Calculated properties

Calculations on Mo3VS8 (molybdenum vanadium sulfide) in Pmm2 with DFT (r2SCAN) (remark: doubtful: it includes the strain energy of another functional's geometry) yield an E_form of -1.00 eV atom⁻¹.